Relaxed structures from a DFT study of Cd on Ga's site next to interstitial F in GaN (P63mc)

They can include metastable forms, forms that only their symmetry keeps from distorting, and reference structures, such as a clean host or a free molecule. Many lattices were held, and may come from another functional. Learned potentials proposed many of the starting structures, and made any amorphous part.

A supercell with the defect (1 Cd, 1 F, 77 Ga and 78 N atoms, charge -1, net moment 1 μB), relaxed in HSE06:
157
Lattice="11.1438 -2.7574 5.1846 -1.592 -8.2721 10.3692 6.3679 -5.5148 -10.3692" pbc="T T T"
N 7.954 -6.463 -8.375
Ga 6.347 -7.355 -7.758
N 9.544 -7.362 -5.813
N 12.697 -7.355 -5.828
N 6.361 -7.346 -5.818
N 4.762 -4.604 -5.794
Ga 6.372 -9.188 -5.186
Ga 9.547 -9.198 -5.169
Ga 4.774 -6.438 -5.167
Ga 7.958 -6.443 -5.171
Ga 11.128 -6.435 -5.18
N 6.383 -9.157 -3.264
N 9.554 -9.194 -3.22
N 12.737 -9.188 -3.234
N 15.913 -9.191 -3.234
N 4.774 -6.434 -3.218
N 7.969 -6.431 -3.223
N 11.144 -6.434 -3.229
N 3.184 -3.676 -3.222
N 6.369 -3.679 -3.237
Ga 4.787 -10.096 -2.577
Ga 7.939 -10.129 -2.562
Ga 11.143 -10.107 -2.589
Ga 14.325 -10.109 -2.595
Ga 6.373 -7.352 -2.59
Ga 9.554 -7.359 -2.585
Ga 12.74 -7.35 -2.595
Ga 15.918 -7.359 -2.566
Ga 4.779 -4.596 -2.596
Ga 7.96 -4.595 -2.599
F 6.292 -11.181 -1.626
N 4.689 -9.778 -0.665
N 11.148 -4.588 -0.652
N 11.174 -10.099 -0.634
N 14.336 -10.108 -0.643
N 8.051 -10.047 -0.574
N 3.136 -7.267 -0.635
N 6.397 -7.304 -0.639
N 9.575 -7.327 -0.632
N 12.742 -7.345 -0.639
N 4.785 -4.594 -0.642
N 7.964 -4.582 -0.648
N 3.203 -1.873 -0.637
Cd 4.711 -11.855 0.002
Ga 8.049 -11.917 0.004
Ga 11.181 -11.937 0.002
Ga 14.338 -11.947 -0.002
Ga 6.369 -9.152 -0.009
Ga 9.605 -9.153 0.029
Ga 12.755 -9.183 0.002
Ga 4.779 -6.436 -0.011
Ga 7.976 -6.414 -0.001
Ga 11.157 -6.417 0
Ga 14.329 -6.43 0.011
Ga 3.195 -3.705 0.001
Ga 6.372 -3.674 -0.005
Ga 1.577 -1.063 0.07
N 14.312 -11.936 1.935
N 4.776 -6.434 1.947
N 9.539 -3.707 1.926
N 9.538 -14.705 1.951
N 7.968 -11.949 1.958
N 11.146 -11.942 1.957
N 3.167 -9.18 1.975
N 6.369 -9.187 1.961
N 9.569 -9.18 1.981
N 12.737 -9.181 1.955
N 1.583 -6.423 1.957
N 7.96 -6.437 1.954
N 11.145 -6.43 1.955
N 3.186 -3.683 1.952
N 6.363 -3.677 1.951
N 4.795 -11.957 2.149
Ga 6.386 -12.88 2.621
Ga 9.558 -12.867 2.592
Ga 12.744 -12.866 2.589
Ga 4.775 -10.097 2.613
Ga 7.96 -10.104 2.584
Ga 11.153 -10.106 2.6
Ga 14.324 -10.112 2.602
Ga 6.367 -7.355 2.587
Ga 3.182 -7.345 2.589
Ga 9.553 -7.345 2.597
Ga 12.733 -7.347 2.594
Ga 1.587 -4.587 2.59
Ga 4.776 -4.601 2.592
Ga 7.953 -4.602 2.591
Ga 11.14 -4.587 2.582
Ga 3.189 -1.852 2.61
Ga 6.357 -1.836 2.588
N 14.169 -15.727 4.454
N 9.544 -12.869 4.546
N 12.716 -12.861 4.546
N 1.594 -10.113 4.544
N 7.951 -10.114 4.544
N 3.196 -7.354 4.531
N 6.361 -7.361 4.543
N 9.537 -7.359 4.549
N 12.716 -7.326 4.548
N 1.594 -4.586 4.531
N 4.768 -4.598 4.545
N 7.93 -4.627 4.543
N 11.116 -4.612 4.545
N 6.383 -12.882 4.576
N 4.77 -10.099 4.572
N 11.134 -10.107 4.553
Ga 12.71 -14.714 5.167
Ga 4.777 -11.951 5.168
Ga 7.959 -11.949 5.188
Ga 11.132 -11.949 5.182
Ga 14.261 -11.854 5.206
Ga 3.179 -9.185 5.187
Ga 6.362 -9.192 5.185
Ga 9.538 -9.196 5.179
Ga 12.705 -9.153 5.19
Ga 1.608 -6.427 5.153
Ga 4.777 -6.434 5.182
Ga 7.944 -6.446 5.184
Ga 11.116 -6.44 5.186
Ga 6.359 -3.677 5.179
Ga 9.515 -3.69 5.175
N 12.74 -14.708 7.132
N 7.962 -11.948 7.137
N 11.141 -11.949 7.135
N 3.182 -9.197 7.142
N 6.365 -9.19 7.136
N 9.547 -9.191 7.132
N 1.659 -6.445 7.071
N 4.796 -6.429 7.133
N 7.963 -6.434 7.135
N 11.137 -6.431 7.137
Ga 0.034 -7.349 7.694
Ga 9.551 -12.869 7.77
Ga 12.734 -12.872 7.776
Ga 1.585 -10.108 7.775
Ga 4.774 -10.116 7.768
Ga 7.954 -10.112 7.766
Ga 11.14 -10.11 7.77
Ga 3.205 -7.353 7.762
Ga 6.375 -7.352 7.773
Ga 9.549 -7.354 7.774
N 4.772 -10.112 9.722
N 7.946 -10.113 9.706
N 11.146 -10.107 9.717
N 0.366 -7.664 9.66
N 3.248 -7.351 9.722
N 6.386 -7.351 9.72
N 9.557 -7.35 9.718
Ga 9.536 -9.194 10.347
Ga 7.962 -11.947 10.352
Ga 11.146 -11.948 10.35
Ga 3.188 -9.187 10.364
Ga 6.362 -9.187 10.353
N 11.141 -11.973 12.292
N 6.334 -9.183 12.297
N 9.489 -9.228 12.263
Ga 7.92 -10.133 12.914
